Relaxed structures from a DFT study of interstitial O near the interface of amorphous HfO2 on amorphous In2O3

They can include metastable forms and reference structures, such as a clean host or a free molecule. Learned potentials proposed many of the starting structures, and made any amorphous part.

A periodic cell (Hf40In52O159, charge +2), relaxed in HSE06:
251
Lattice="11 0 0 0 11 0 0 0 26.2338" pbc="T T T"
O 10.904 9.481 0.124
Hf 7.651 8.215 0.178
In 1.906 5.59 0.325
Hf 5.494 5.607 0.321
O 9.476 7.149 0.268
O 5.842 9.546 0.252
O 0.04 4.579 0.352
O 1.137 0.901 0.506
O 3.822 6.588 0.591
In 9.863 0.237 0.712
O 7.782 0.883 0.778
O 2.716 3.706 0.976
In 0.758 2.869 1.242
O 2.704 9.676 1.214
In 5.793 0.433 1.394
In 4.365 8.433 1.447
O 3.852 1.355 1.575
O 6.405 7.285 1.641
O 8.614 9.32 1.677
O 9.916 2.092 1.875
In 10.517 8.15 1.853
In 7.955 2.932 2.005
O 5.522 4.73 2.102
O 1.305 6.551 2.316
In 2.215 0.316 2.445
O 6.141 2.117 2.642
In 4.183 3.194 2.659
O 8.218 4.847 2.802
O 0.888 5.231 2.815
O 0.063 10.839 2.803
O 1.463 2.231 3.194
O 5.674 10.266 3.187
In 6.57 6.008 3.411
In 7.493 9.253 3.375
O 0.145 9.536 3.402
O 4.188 7.8 3.451
In 9.98 5.322 3.678
O 9.81 7.356 3.676
In 10.312 1.618 3.931
O 3.463 4.721 4.133
In 2.563 6.654 4.065
O 8.303 2.236 4.15
In 6.385 1.099 4.528
O 7.13 7.649 4.543
O 2.675 10.691 4.453
O 4.275 2.27 4.578
O 10.575 3.583 4.675
In 1.662 3.751 4.698
O 7.948 10.58 4.877
In 4.358 9.263 4.979
O 6.46 5.102 5.379
O 2.397 8.184 5.534
In 1.004 9.79 5.457
O 1.318 5.706 5.62
O 10.683 0.554 5.675
In 8.266 3.642 5.708
In 8.969 7.548 5.651
In 4.822 3.867 5.816
O 9.243 5.504 5.776
O 5.123 0.025 5.984
In 3.222 1.068 6.038
O 6.628 2.493 6.205
O 1.767 2.629 6.438
O 10.372 8.898 6.506
In 9.002 10.569 6.63
O 4.848 8.219 6.757
In 10.811 4.968 7.099
O 4.25 5.4 7.147
In 6.07 6.479 7.077
In 2.659 6.774 7.157
O 7.708 7.857 7.28
O 1.892 10.894 7.349
O 4.205 2.48 7.412
O 9.656 3.101 7.376
In 0.319 1.552 7.529
In 5.936 1.335 7.753
O 7.432 10.82 8.003
O 1.643 5.018 8.17
In 5.916 9.286 8.268
O 10.159 0.01 8.39
O 10.185 6.482 8.416
In 2.907 3.507 8.614
O 7.37 5.019 8.562
O 1.712 7.676 8.704
In 0.203 9.056 8.663
O 4.627 10.95 8.835
In 8.294 6.994 9.151
O 5.987 7.37 9.154
O 1.506 2.034 9.338
In 8.694 3.391 9.331
In 2.616 0.192 9.474
O 6.573 2.3 9.527
O 10.52 4.195 9.846
In 0.764 5.954 9.826
O 9.464 8.796 9.773
In 8.624 10.751 9.993
In 6.038 4.439 10.105
O 4.046 4.142 10.168
O 6.568 9.836 10.397
O 1.331 9.887 10.369
O 9.287 1.719 10.612
In 5.585 0.699 10.702
In 0.342 2.82 11.124
O 3.624 0.937 11.211
O 7.911 7.167 11.232
In 5.681 7.82 11.194
O 7.821 4.152 11.258
O 3.559 7.348 11.29
O 1.634 4.735 11.518
O 0.415 7.128 11.487
O 5.731 5.748 11.76
In 1.972 8.553 11.834
In 9.623 8.207 11.881
In 3.641 5.334 11.966
O 8.855 10.194 12.101
O 6.678 1.026 12.379
In 8.207 2.472 12.387
O 1.097 1.716 12.765
O 10.189 3.66 12.824
In 7.694 5.696 12.764
In 3.173 2.031 12.892
In 0.215 5.487 13.019
O 4.351 3.648 13.139
O 5.753 8.685 13.113
O 0.128 9.011 13.319
In 7.079 10.216 13.336
O 9.475 6.722 13.453
O 3.05 9.058 13.53
In 10.147 10.774 13.667
O 9.23 1.576 13.994
O 7.142 3.408 14.099
O 3.986 6.069 14.186
O 1.44 4.111 14.307
Hf 0.134 2.655 14.539
O 3.678 0.953 14.57
O 6.75 5.931 14.588
Hf 4.453 8.098 14.713
O 8.745 9.362 14.696
Hf 5.356 4.303 14.799
O 0.8 6.529 14.771
In 2.204 10.44 14.782
O 0.477 0.555 15.117
O 6.875 0.359 15.16
Hf 10.451 7.983 15.181
Hf 2.417 5.525 15.544
Hf 7.928 2.236 15.611
O 9.649 3.615 15.636
O 6.163 8.404 15.744
O 1.163 8.901 15.752
O 3.559 3.859 15.929
O 3.824 9.766 16.072
Hf 4.898 0.625 16.206
O 5.886 2.62 16.248
O 9.206 6.526 16.287
O 3.317 7.233 16.321
Hf 7.12 6.826 16.431
Hf 8.058 10.088 16.543
O 9.133 0.83 16.573
O 0.902 2.459 16.573
O 5.668 5.362 16.7
O 9.997 9.324 16.922
Hf 9.382 4.727 17.279
Hf 0.092 0.812 17.401
O 1.746 5.085 17.397
Hf 2.267 8.58 17.387
O 8.013 3.241 17.469
O 6.224 10.712 17.483
O 3.637 1.179 17.625
Hf 2.558 3.146 17.647
O 7.754 8.374 17.761
O 1.485 10.443 17.922
Hf 6.218 4.001 17.998
O 0.665 7.513 18.141
O 7.626 5.618 18.24
O 4.386 3.445 18.564
O 10.603 4.466 18.786
Hf 9.929 8.623 18.839
O 8.469 10.377 18.821
O 1.49 1.71 18.948
O 10.077 1.57 19.036
Hf 6.555 9.678 19.141
O 3.174 9.067 19.212
Hf 2.913 0.178 19.386
Hf 1.204 5.849 19.363
O 5.817 7.854 19.425
O 3.137 6.288 19.606
O 2.122 3.917 19.652
O 9.045 7.194 19.906
O 4.963 10.751 19.913
Hf 0.234 2.947 20.13
O 6.121 4.48 20.082
Hf 7.136 6.401 20.211
O 10.489 9.912 20.272
Hf 8.951 0.6 20.435
Hf 4.08 3.69 20.525
Hf 4.015 7.688 20.532
O 7.219 1.808 20.617
O 0.49 7.449 20.661
O 3.668 1.72 20.801
O 7.188 10.252 21.068
O 0.277 4.934 21.192
O 1.93 10.763 21.225
O 9.61 2.468 21.347
O 8.414 5.148 21.31
Hf 5.631 0.794 21.525
O 5.473 6.652 21.541
Hf 7.45 3.495 21.85
Hf 9.892 6.551 21.844
Hf 0.836 9.119 21.753
O 1.109 2.489 22.001
O 3.204 4.736 22.004
O 7.803 7.606 22.007
O 5.379 2.875 22.148
O 2.779 8.092 22.08
O 9.338 0.12 22.385
O 10.016 8.526 22.663
O 4.28 10.942 22.735
Hf 2.501 1.083 22.816
Hf 8.051 9.566 22.892
Hf 1.316 4.464 22.987
O 6.479 4.78 23.239
O 0.657 6.479 23.234
Hf 10.266 1.771 23.288
Hf 6.491 6.807 23.38
O 6.805 0.308 23.533
O 8.244 2.744 23.504
Hf 4.463 4.406 23.616
O 6.191 8.83 23.7
O 0.857 0.586 23.813
O 3.031 2.83 23.832
O 9.226 6.283 23.916
O 1.144 9.033 23.873
O 10.777 3.652 23.996
O 4.573 6.447 24.029
Hf 2.632 7.362 24.024
O 2.508 5.249 24.49
Hf 5.051 10.344 24.538
Hf 10.473 7.87 24.698
O 8.624 9.039 24.816
O 3.183 0.439 24.892
O 3.52 8.95 24.954
O 9.436 1.104 25.057
Hf 7.515 1.743 25.103
In 9.418 4.725 25.298
O 6.885 6.591 25.441
O 4.946 3.964 25.547
O 5.542 1.171 25.585
Hf 1.788 10.122 25.587
O 1.276 7.374 25.68
In 3.607 2.259 25.858
O 7.902 3.559 26.143

A periodic cell (Hf40In52O159, charge +1, net moment 1 μB), relaxed in HSE06:
251
Lattice="11 0 0 0 11 0 0 0 26.2338" pbc="T T T"
Hf 7.63 8.121 0.142
O 10.869 9.454 0.083
O 9.486 7.06 0.209
Hf 5.56 5.473 0.333
O 5.823 9.463 0.261
O 0.048 4.553 0.388
In 1.873 5.599 0.427
O 1.072 0.793 0.645
O 3.861 6.431 0.552
In 9.863 0.255 0.726
O 7.774 0.795 0.765
O 2.726 3.629 1.002
O 2.753 9.602 1.183
In 0.768 2.857 1.337
In 5.786 0.342 1.407
In 4.348 8.28 1.389
O 3.838 1.27 1.614
O 6.388 7.143 1.569
O 8.563 9.121 1.639
In 10.572 8.153 1.803
O 9.872 2.177 1.866
In 7.922 2.98 2.039
O 5.608 4.611 2.127
O 1.423 7.046 2.087
In 2.21 0.192 2.461
O 6.153 2.036 2.616
In 4.228 3.094 2.692
O 8.288 4.871 2.885
O 1.053 5.012 2.905
O 10.244 10.693 2.912
O 0.428 9.888 3.124
O 1.378 2.026 3.26
O 5.701 10.224 3.252
In 6.569 6.004 3.415
O 4.206 7.606 3.392
In 7.599 9.323 3.389
In 10.129 5.356 3.634
O 10.001 7.436 3.708
In 10.246 1.602 3.931
In 2.433 6.513 3.895
O 8.243 2.21 4.148
O 3.507 4.558 4.168
O 7.197 7.661 4.459
O 2.746 10.63 4.487
In 6.373 1.056 4.57
O 4.394 2.098 4.633
O 10.515 3.544 4.737
In 1.623 3.667 4.669
In 4.322 9.127 4.854
O 7.9 10.57 4.987
O 6.45 5.081 5.39
O 2.306 8.113 5.358
In 0.974 9.754 5.355
O 1.344 5.631 5.619
In 8.979 7.557 5.623
O 10.716 0.542 5.683
In 8.294 3.664 5.651
O 9.267 5.533 5.718
In 4.826 3.801 5.818
In 3.271 0.957 6.109
O 5.143 10.786 6.139
O 6.676 2.47 6.248
O 1.84 2.569 6.413
O 10.37 8.924 6.482
O 4.708 7.998 6.628
In 9.026 10.592 6.683
In 2.673 6.764 7.047
In 10.806 4.998 7.065
In 6.061 6.39 7.144
O 4.23 5.276 7.226
O 7.646 7.884 7.192
O 4.229 2.404 7.448
O 9.653 3.148 7.404
O 1.899 10.854 7.429
In 0.356 1.589 7.521
In 6.007 1.378 7.841
In 5.788 9.355 7.893
O 7.433 10.795 8.082
O 1.619 5.024 8.164
O 10.173 0.091 8.404
O 10.128 6.473 8.393
In 2.971 3.586 8.576
O 7.307 5.142 8.589
O 1.696 7.684 8.591
In 0.308 9.185 8.638
O 4.707 10.949 8.924
In 8.284 7.155 9.107
O 5.978 7.649 9.1
O 1.544 2.095 9.326
In 8.72 3.484 9.349
In 2.675 0.27 9.512
O 6.619 2.382 9.57
O 9.528 8.872 9.732
In 0.753 6.016 9.779
O 10.524 4.266 9.915
In 8.64 10.808 10.028
O 4.06 4.172 10.188
In 6.046 4.478 10.155
O 1.395 9.93 10.373
O 9.303 1.793 10.616
In 5.61 0.806 10.78
O 6.651 9.992 10.796
In 0.382 2.848 11.114
O 3.642 1.037 11.241
O 7.921 7.284 11.192
In 5.662 7.971 11.152
O 7.837 4.25 11.283
O 3.56 7.417 11.256
O 1.66 4.785 11.523
O 0.434 7.168 11.456
O 5.733 5.875 11.713
In 9.665 8.263 11.851
In 1.978 8.592 11.856
In 3.655 5.41 11.965
O 8.965 10.267 12.104
In 8.273 2.574 12.416
O 6.694 1.205 12.456
In 7.664 5.842 12.735
O 1.111 1.738 12.762
O 10.217 3.679 12.838
In 3.166 2.117 12.935
In 0.228 5.508 12.988
O 4.402 3.7 13.118
O 5.787 8.67 13.159
In 7.075 10.274 13.168
O 0.168 9.025 13.316
O 9.489 6.76 13.419
O 3.088 9.072 13.536
In 10.158 10.777 13.723
O 9.258 1.6 14.01
O 7.173 3.451 14.158
O 3.98 6.092 14.173
O 1.48 4.1 14.293
Hf 0.153 2.664 14.544
O 3.68 0.977 14.573
O 6.723 5.981 14.572
Hf 4.492 8.109 14.72
O 8.763 9.344 14.666
Hf 5.383 4.313 14.8
O 0.799 6.511 14.759
In 2.227 10.443 14.784
O 6.883 0.336 15.131
O 0.506 0.563 15.127
Hf 10.452 7.978 15.166
Hf 2.428 5.525 15.535
Hf 7.934 2.211 15.612
O 9.671 3.606 15.652
O 1.171 8.895 15.736
O 6.188 8.414 15.795
O 3.575 3.861 15.924
O 3.841 9.766 16.065
Hf 4.914 0.62 16.196
O 5.89 2.598 16.258
O 9.204 6.506 16.272
O 3.328 7.226 16.33
Hf 7.13 6.815 16.441
Hf 8.044 10.054 16.501
O 9.139 0.793 16.562
O 0.908 2.457 16.579
O 5.687 5.343 16.697
O 9.99 9.293 16.896
Hf 9.385 4.711 17.281
Hf 0.093 0.807 17.402
O 1.748 5.072 17.387
Hf 2.251 8.56 17.379
O 8.024 3.216 17.474
O 6.235 10.708 17.479
O 3.641 1.163 17.622
Hf 2.563 3.138 17.642
O 7.78 8.354 17.771
O 1.477 10.432 17.91
Hf 6.225 3.973 17.997
O 0.655 7.493 18.127
O 7.629 5.596 18.239
O 4.388 3.431 18.56
O 10.606 4.443 18.785
Hf 9.902 8.604 18.818
O 8.47 10.361 18.818
O 1.488 1.694 18.946
O 10.074 1.55 19.042
Hf 6.557 9.664 19.131
O 3.158 9.052 19.197
Hf 2.908 0.162 19.379
Hf 1.202 5.826 19.358
O 5.82 7.835 19.398
O 2.121 3.897 19.646
O 3.134 6.27 19.59
O 9.043 7.167 19.901
O 4.954 10.709 19.921
Hf 0.23 2.925 20.138
O 6.125 4.443 20.079
Hf 7.133 6.376 20.204
O 10.482 9.881 20.258
Hf 8.946 0.572 20.438
Hf 4.078 3.656 20.526
Hf 4.013 7.675 20.506
O 7.204 1.768 20.616
O 0.492 7.406 20.648
O 3.663 1.688 20.785
O 7.18 10.219 21.065
O 0.27 4.894 21.192
O 1.916 10.742 21.223
O 9.592 2.447 21.348
O 8.406 5.114 21.295
Hf 5.616 0.757 21.535
O 5.46 6.624 21.504
Hf 0.833 9.082 21.73
Hf 7.438 3.46 21.843
Hf 9.889 6.508 21.83
O 1.091 2.456 22.01
O 3.183 4.681 22.006
O 7.783 7.571 21.997
O 2.778 8.065 22.05
O 5.364 2.83 22.144
O 9.326 0.089 22.389
O 10.009 8.49 22.635
Hf 2.463 1.041 22.838
O 4.258 10.923 22.756
Hf 8.04 9.528 22.889
Hf 1.298 4.424 23.012
O 6.448 4.742 23.205
O 0.67 6.45 23.208
Hf 10.232 1.756 23.302
Hf 6.455 6.764 23.352
O 6.786 0.264 23.544
O 8.2 2.693 23.503
Hf 4.436 4.354 23.621
O 6.176 8.785 23.705
O 0.823 0.581 23.847
O 3.013 2.776 23.844
O 1.143 9.018 23.835
O 9.246 6.239 23.882
O 10.741 3.637 24.01
O 4.54 6.399 23.968
Hf 2.617 7.298 23.994
O 2.484 5.198 24.514
Hf 5.034 10.291 24.547
Hf 10.467 7.838 24.666
O 8.611 8.979 24.792
O 3.142 0.383 24.928
O 3.517 8.884 24.934
O 9.413 1.106 25.07
Hf 7.486 1.719 25.128
In 9.418 4.753 25.358
O 6.884 6.482 25.39
O 4.963 3.862 25.525
O 5.521 1.101 25.608
O 1.286 7.364 25.629
Hf 1.78 10.025 25.596
In 3.596 2.201 25.883
O 7.856 3.568 26.162

A periodic cell (Hf40In52O159), relaxed in HSE06:
251
Lattice="11 0 0 0 11 0 0 0 26.2338" pbc="T T T"
O 10.871 9.484 0.064
O 9.504 7.06 0.188
Hf 7.645 8.121 0.17
Hf 5.581 5.476 0.334
O 5.824 9.456 0.266
O 0.075 4.587 0.358
In 1.854 5.69 0.511
O 3.888 6.445 0.504
O 1.08 0.839 0.647
In 9.905 0.306 0.731
O 7.787 0.808 0.778
O 2.751 3.669 1.017
O 2.804 9.69 1.133
In 5.778 0.346 1.407
In 4.296 8.276 1.39
In 0.783 2.968 1.468
O 3.837 1.296 1.618
O 6.417 7.122 1.564
O 8.605 9.078 1.658
In 10.665 8.121 1.801
O 9.885 2.21 1.893
In 7.922 2.971 2.051
O 5.617 4.617 2.126
O 1.508 7.17 2.05
In 2.208 0.202 2.456
O 6.144 2.043 2.617
In 4.229 3.113 2.696
O 0.994 4.715 2.937
O 10.221 10.701 2.913
O 8.286 4.838 2.95
O 0.405 9.897 3.112
O 1.358 1.937 3.331
O 5.717 10.234 3.255
In 6.563 6.006 3.423
O 4.221 7.576 3.38
In 7.618 9.331 3.384
In 10.157 5.306 3.66
O 10.052 7.392 3.727
In 2.346 6.487 3.801
In 10.239 1.586 3.961
O 8.228 2.163 4.145
O 3.502 4.555 4.173
O 7.208 7.665 4.448
O 2.747 10.596 4.493
In 6.361 1.037 4.567
O 4.383 2.078 4.64
In 1.61 3.626 4.679
In 4.305 9.085 4.84
O 10.465 3.488 4.885
O 7.892 10.547 5.01
O 2.292 8.08 5.327
In 0.952 9.709 5.304
O 6.426 5.079 5.397
In 8.285 3.641 5.635
O 1.307 5.62 5.585
In 8.983 7.541 5.609
O 10.724 0.503 5.701
O 9.227 5.52 5.73
In 4.809 3.791 5.812
In 3.263 0.929 6.111
O 5.137 10.761 6.149
O 6.668 2.462 6.246
O 1.849 2.552 6.437
O 10.375 8.902 6.486
O 4.697 7.976 6.62
In 9.028 10.565 6.694
In 10.781 4.954 7.032
In 2.639 6.734 6.999
In 6.047 6.376 7.142
O 4.204 5.256 7.234
O 7.639 7.88 7.181
In 0.349 1.579 7.527
O 4.229 2.383 7.455
O 9.635 3.114 7.457
O 1.905 10.849 7.473
In 6.01 1.37 7.842
In 5.783 9.348 7.864
O 1.584 4.995 8.145
O 7.436 10.786 8.094
O 10.174 0.079 8.416
O 10.107 6.431 8.377
In 2.967 3.585 8.558
O 7.289 5.141 8.595
O 1.687 7.659 8.568
In 0.337 9.196 8.626
O 4.719 10.939 8.938
In 8.283 7.15 9.09
O 5.976 7.657 9.094
O 1.538 2.099 9.342
In 8.719 3.483 9.366
In 2.683 0.277 9.517
O 6.618 2.374 9.577
O 9.546 8.857 9.723
In 0.732 6.011 9.754
O 10.5 4.285 9.979
In 8.65 10.796 10.026
O 4.05 4.165 10.184
In 6.036 4.467 10.154
O 1.408 9.925 10.376
O 9.306 1.783 10.631
In 5.617 0.798 10.782
O 6.661 9.986 10.819
In 0.388 2.843 11.117
In 5.665 7.971 11.143
O 7.924 7.279 11.182
O 3.65 1.033 11.251
O 7.823 4.239 11.294
O 3.565 7.417 11.258
O 0.443 7.157 11.447
O 1.666 4.775 11.529
O 5.731 5.873 11.708
In 9.672 8.253 11.838
In 1.98 8.585 11.854
In 3.653 5.408 11.957
O 8.976 10.257 12.102
In 8.276 2.566 12.421
O 6.693 1.2 12.464
In 7.662 5.843 12.728
O 1.114 1.731 12.768
In 3.168 2.12 12.936
O 10.217 3.671 12.855
In 0.228 5.502 12.977
O 4.408 3.7 13.118
O 5.791 8.659 13.159
In 7.081 10.264 13.163
O 0.172 9.016 13.314
O 9.49 6.756 13.41
O 3.09 9.075 13.534
In 10.165 10.772 13.719
O 9.258 1.59 14.016
O 7.176 3.445 14.165
O 3.982 6.091 14.171
O 1.485 4.092 14.294
Hf 0.154 2.66 14.547
O 3.683 0.979 14.575
O 6.727 5.977 14.569
Hf 4.493 8.105 14.714
O 8.767 9.34 14.667
Hf 5.386 4.311 14.8
O 0.8 6.507 14.751
In 2.229 10.445 14.782
O 6.887 0.332 15.133
O 0.507 0.559 15.128
Hf 10.456 7.975 15.165
Hf 2.429 5.522 15.531
Hf 7.934 2.206 15.616
O 9.672 3.599 15.658
O 1.175 8.894 15.732
O 6.183 8.41 15.792
O 3.58 3.862 15.923
O 3.841 9.765 16.065
Hf 4.916 0.62 16.198
O 5.89 2.595 16.261
O 9.205 6.503 16.265
O 3.328 7.225 16.326
Hf 7.132 6.816 16.44
Hf 8.05 10.053 16.504
O 9.143 0.793 16.567
O 0.914 2.454 16.578
O 5.689 5.343 16.695
O 9.994 9.288 16.896
Hf 9.383 4.711 17.281
Hf 0.096 0.811 17.409
O 1.747 5.07 17.38
Hf 2.258 8.562 17.376
O 8.022 3.215 17.476
O 6.238 10.711 17.48
O 3.643 1.163 17.622
Hf 2.565 3.14 17.645
O 7.78 8.357 17.761
O 1.476 10.432 17.911
Hf 6.226 3.976 17.999
O 0.66 7.492 18.113
O 7.631 5.599 18.236
O 4.39 3.432 18.559
O 10.607 4.449 18.779
Hf 9.918 8.608 18.826
O 8.476 10.362 18.816
O 1.49 1.699 18.947
O 10.075 1.561 19.042
Hf 6.562 9.669 19.132
O 3.163 9.063 19.19
Hf 2.912 0.167 19.386
Hf 1.202 5.832 19.356
O 5.82 7.841 19.385
O 2.125 3.904 19.639
O 3.13 6.29 19.571
O 9.034 7.183 19.895
O 4.958 10.711 19.927
Hf 0.234 2.935 20.144
O 6.123 4.451 20.076
Hf 7.131 6.385 20.207
O 10.488 9.901 20.254
Hf 8.947 0.582 20.44
Hf 4.084 3.656 20.53
Hf 4.014 7.683 20.501
O 7.204 1.779 20.612
O 0.478 7.425 20.622
O 3.663 1.692 20.784
O 7.188 10.23 21.06
O 0.275 4.907 21.181
O 1.916 10.754 21.222
O 9.591 2.459 21.346
O 8.409 5.121 21.286
Hf 5.624 0.761 21.547
O 5.462 6.638 21.492
Hf 0.837 9.092 21.727
Hf 7.436 3.471 21.844
Hf 9.887 6.519 21.83
O 1.091 2.468 22.006
O 3.185 4.691 21.989
O 7.78 7.58 21.991
O 2.772 8.075 22.033
O 5.364 2.834 22.142
O 9.325 0.105 22.389
O 10.005 8.507 22.624
Hf 2.466 1.06 22.843
O 4.254 10.934 22.754
Hf 8.036 9.542 22.892
Hf 1.301 4.442 23.02
O 6.439 4.761 23.187
O 0.673 6.47 23.182
Hf 10.227 1.777 23.308
Hf 6.456 6.783 23.356
O 6.78 0.28 23.533
O 8.188 2.7 23.502
Hf 4.424 4.38 23.625
O 6.163 8.806 23.677
O 2.997 2.805 23.839
O 1.142 9.048 23.815
O 0.823 0.606 23.854
O 9.249 6.257 23.866
O 4.54 6.425 23.946
O 10.724 3.663 23.989
Hf 2.612 7.315 23.991
O 2.489 5.224 24.502
Hf 5.031 10.303 24.553
Hf 10.464 7.868 24.659
O 8.595 8.983 24.788
O 3.146 0.422 24.91
O 3.51 8.912 24.914
O 9.407 1.124 25.069
Hf 7.484 1.743 25.145
In 9.432 4.795 25.374
O 6.894 6.493 25.379
O 4.976 3.866 25.512
O 5.525 1.107 25.614
O 1.28 7.388 25.595
Hf 1.772 10.069 25.585
In 3.571 2.23 25.896
O 7.864 3.589 26.168

A periodic cell (Hf40In52O159), relaxed in HSE06:
251
Lattice="11 0 0 0 11 0 0 0 26.2338" pbc="T T T"
O 10.846 9.479 0.001
Hf 5.62 5.468 0.35
O 9.669 7.082 0.279
Hf 7.846 7.938 0.254
O 10.95 4.512 0.415
O 0.975 0.877 0.544
In 1.791 5.59 0.514
O 3.892 6.378 0.477
In 9.758 0.178 0.677
O 7.669 0.845 0.805
O 2.664 3.645 0.973
O 5.552 9.366 1.036
O 2.583 9.796 1.075
In 0.706 2.863 1.396
In 5.643 0.425 1.518
In 3.692 8.155 1.454
O 3.721 1.327 1.64
O 6.711 6.877 1.562
O 8.638 9.292 1.675
O 9.858 1.917 1.948
In 10.802 8.313 1.879
O 1.681 7.269 2.029
In 7.913 2.83 2.07
O 5.517 4.595 2.138
In 2.047 0.204 2.476
O 6.08 2.063 2.712
In 4.155 3.102 2.744
O 1.01 4.814 2.91
O 8.256 4.658 3.075
O 0.215 10.134 3.067
O 1.306 1.989 3.292
In 7.401 9.287 3.309
In 6.54 5.899 3.445
O 4.199 7.548 3.404
O 5.586 10.312 3.46
In 10.134 5.316 3.609
O 10.155 7.413 3.704
In 2.329 6.431 3.844
In 10.241 1.474 3.983
O 8.219 2.027 4.169
O 3.459 4.53 4.206
O 7.229 7.595 4.372
O 2.65 10.598 4.53
In 6.326 0.999 4.667
O 4.321 2.059 4.7
In 1.549 3.624 4.674
O 10.419 3.45 4.788
In 4.214 9.102 4.853
In 0.778 9.599 5.045
O 7.915 10.446 4.952
O 2.222 8.062 5.294
O 6.391 5.055 5.423
In 8.267 3.632 5.541
O 1.275 5.596 5.602
In 8.958 7.551 5.571
O 10.701 0.47 5.704
O 9.225 5.523 5.662
In 4.772 3.769 5.853
In 3.179 0.913 6.167
O 6.662 2.455 6.28
O 5.069 10.787 6.264
O 1.79 2.552 6.43
O 10.347 8.894 6.445
O 4.63 7.996 6.627
In 8.98 10.535 6.683
In 10.746 4.976 7.015
In 2.607 6.764 7.007
O 7.603 7.869 7.14
O 4.172 5.28 7.233
In 6.01 6.398 7.152
In 0.309 1.605 7.548
O 4.177 2.405 7.5
O 9.638 3.152 7.452
O 1.872 10.934 7.652
In 5.963 1.403 7.912
In 5.686 9.396 7.902
O 7.388 10.793 8.084
O 1.554 5.037 8.152
O 10.069 6.445 8.331
O 10.109 0.119 8.394
In 2.942 3.643 8.593
O 7.27 5.172 8.611
O 1.661 7.718 8.564
In 0.391 9.324 8.602
In 8.271 7.201 9.056
O 5.957 7.706 9.091
O 4.685 10.993 9.059
O 1.488 2.191 9.382
In 8.704 3.533 9.361
In 2.654 0.39 9.642
O 6.599 2.396 9.634
In 0.679 6.083 9.712
O 9.57 8.887 9.678
O 10.441 4.387 10.039
In 8.604 10.82 10
O 4.049 4.249 10.179
In 6.038 4.492 10.18
O 1.374 9.993 10.45
O 9.309 1.825 10.625
O 6.67 10.028 10.84
In 5.573 0.835 10.904
In 0.349 2.9 11.11
O 7.934 7.326 11.153
In 5.682 8.024 11.153
O 7.822 4.268 11.32
O 3.581 7.453 11.256
O 3.602 1.183 11.362
O 0.469 7.176 11.437
O 1.676 4.755 11.549
O 5.742 5.926 11.708
In 9.697 8.284 11.791
In 2.003 8.609 11.862
In 3.664 5.442 11.958
O 9.043 10.292 12.054
In 8.283 2.594 12.438
O 6.757 1.181 12.51
O 0.957 1.601 12.732
In 7.669 5.899 12.709
O 10.239 3.692 12.888
In 0.221 5.521 12.928
In 3.036 2.267 13.074
O 4.455 3.722 13.107
O 5.828 8.692 13.175
In 7.206 10.252 13.217
In 10.499 0.003 13.318
O 0.2 9.06 13.281
O 9.506 6.801 13.371
O 3.113 9.105 13.54
O 9.283 1.571 14.01
O 3.978 6.104 14.148
O 7.203 3.46 14.177
O 1.624 3.912 14.224
O 3.653 1.024 14.61
Hf 0.128 2.661 14.602
O 6.74 6 14.552
O 0.783 6.429 14.722
Hf 4.513 8.11 14.702
O 8.737 9.286 14.663
Hf 5.417 4.322 14.791
In 2.253 10.444 14.832
O 6.908 0.35 15.145
O 0.517 0.555 15.124
Hf 10.446 8.033 15.105
Hf 2.441 5.51 15.507
Hf 7.949 2.203 15.614
O 9.688 3.631 15.659
O 1.204 8.837 15.705
O 6.163 8.401 15.823
O 3.612 3.873 15.925
O 3.868 9.762 16.067
Hf 4.939 0.624 16.191
O 5.912 2.597 16.262
O 9.236 6.524 16.255
O 3.334 7.196 16.312
Hf 7.157 6.83 16.422
Hf 8.096 10.07 16.469
O 9.157 0.823 16.584
O 0.903 2.453 16.6
O 5.721 5.351 16.682
O 10.045 9.339 16.874
Hf 9.398 4.739 17.289
Hf 0.102 0.778 17.398
O 1.754 5.059 17.358
Hf 2.268 8.529 17.374
O 8.045 3.231 17.469
O 6.264 10.708 17.464
O 3.673 1.168 17.624
Hf 2.584 3.13 17.637
O 7.833 8.366 17.74
O 1.526 10.422 17.864
Hf 6.247 3.983 17.986
O 0.668 7.484 18.123
O 7.648 5.611 18.231
O 4.408 3.442 18.552
O 10.621 4.444 18.783
Hf 9.908 8.598 18.786
O 8.502 10.36 18.803
O 1.508 1.675 18.941
O 10.095 1.539 19.05
Hf 6.588 9.659 19.104
O 3.18 9.047 19.184
Hf 1.226 5.814 19.35
Hf 2.935 0.151 19.362
O 5.856 7.829 19.377
O 2.143 3.888 19.627
O 3.152 6.283 19.564
O 9.06 7.168 19.888
O 4.987 10.706 19.902
Hf 0.248 2.915 20.131
O 6.152 4.431 20.074
Hf 7.152 6.366 20.218
O 10.509 9.857 20.232
Hf 8.966 0.552 20.433
Hf 4.112 3.648 20.52
Hf 4.04 7.675 20.502
O 7.235 1.768 20.612
O 0.522 7.373 20.637
O 3.675 1.686 20.774
O 7.226 10.211 21.037
O 0.299 4.869 21.186
O 1.921 10.732 21.199
O 8.453 5.078 21.257
O 9.609 2.425 21.37
Hf 5.658 0.745 21.526
O 5.478 6.624 21.48
Hf 0.858 9.053 21.707
Hf 7.458 3.46 21.847
Hf 9.921 6.48 21.814
O 1.109 2.442 21.98
O 3.215 4.688 21.977
O 7.83 7.508 22.005
O 2.803 8.066 22.045
O 5.387 2.813 22.142
O 9.341 0.06 22.384
O 10.035 8.458 22.602
O 4.246 10.914 22.685
Hf 2.486 1.061 22.779
Hf 8.062 9.488 22.872
Hf 1.347 4.403 23.007
O 6.449 4.779 23.142
O 0.726 6.439 23.176
Hf 10.215 1.729 23.304
Hf 6.446 6.809 23.369
O 6.113 8.845 23.446
O 6.768 0.318 23.506
O 8.216 2.753 23.557
Hf 4.451 4.374 23.62
O 0.828 0.567 23.827
O 3.004 2.809 23.799
O 1.142 9.001 23.818
O 9.338 6.163 23.888
O 10.804 3.572 24.016
O 4.547 6.421 23.956
Hf 2.627 7.292 24.01
O 2.516 5.188 24.501
Hf 4.988 10.278 24.47
Hf 10.511 7.783 24.652
O 8.587 8.81 24.734
O 3.145 0.458 24.828
O 9.316 1.022 25.036
O 3.482 8.931 24.96
Hf 7.41 1.689 25.128
In 9.399 4.617 25.28
O 6.946 6.439 25.34
O 5.024 3.822 25.499
Hf 1.688 10.195 25.476
O 1.298 7.289 25.61
O 5.469 0.995 25.654
In 3.558 2.241 25.875
O 6.153 9.205 25.977
O 7.86 3.515 26.211
